In the lab, Fe3O4 (Fd-3m) shows an ordered moment of 3.82 μB (single crystal, for Fe, 298 K, A (tetrahedral) site, 1.2% Ti, room temperature uncertain). Calculations on Fe3O4 (I41/amd) with TASK yield a density of states within about 0.4 eV of the Fermi energy of 0.488 states/eV per atom, a spin polarization P close to the Fermi level of -100 % and a largest on-site spin moment of 4.123 μ_B.

Calculations on a neutral potassium vacancy (site 2 of 2) in potassium tantalum iron oxide (K$_3$Ta$_2$FeO$_9$) (P$\bar{3}$m1) (calculated in a cell of 30 atoms) with PBEsol yield a density of states within about 0.4 eV of the Fermi energy of 0.286 states/eV per atom, a spin polarization P close to the Fermi level of -47.83 %, a net spin magnetization integrated over the cell of 6.999 μ_B and a largest on-site spin moment of 2.101 μ_B.

Calculations on intermetallic CoPt$_3$Cu$_8$Al$_2$ (Pm) with MACE-MPA-0 (machine-learned potential) yield a bulk modulus B of 151 GPa.

Calculations on the (100) surface plane of gallium aluminum phosphide (Ga$_2$AlP$_3$) (C2) (17.3 Å thick film) with HSE06@PBE yield a computed min. direct gap of 1.841 eV.

Calculations on Hf$_2$Zr$_3$C$_2$N$_3$ (Cm) with HSE06 yield a density of states within about 0.4 eV of the Fermi energy of 0.194 states/eV per atom.

Calculations on the (11-20) surface of NaYTl2Cl6 (R-3) (11.3 Å film) with HISS yield a computed E$_g$ of 5.15 eV.

Calculations on ordered Cd$_{0.5}$Zn$_{0.5}$S (Pmn2$_1$) with r2SCAN yield an average volume per atom of 22.3 Å³/atom.

With r²SCAN+SOC, we obtain for Nb$_4$WC$_2$N$_3$ (P3m1) an enthalpy of formation of -0.74 eV/atom.

Calculations on a 2D form of Hf$_3$S$_2$Se$_3$Te (Cm) (2 monolayers) with HSE06+D3 yield a computed min. direct gap of 0.943 eV.

Calculations on silver incorporated on the copper sublattice in lanthanum cobalt copper carbide (La$_2$CoCuC) (P4/mmm) (site fraction 1/6) with PBEsol+DMFT yield a maximum long-time d-shell magnetic moment in the paramagnetic phase of 0.198 μ_B and a largest equal-time local magnetic moment of any d shell of 1.506 μ_B.

With SCAN, we obtain for a neutral tantalum-on-niobium antisite in tantalum niobium oxide (TaNbO$_5$) (P2/m) (28-atom cell, chemical potentials of the pure elements) (remark: doubtful: it includes the strain energy of another functional's geometry) a formation enthalpy of -1.14 eV.

With r2SCAN, we obtain for the (010) surface plane of potassium lithium hafnium selenide (K$_2$Li$_2$HfSe$_4$) (C2/m) (4.0 Å thick film) a computed E$_g$ of 3.05 eV.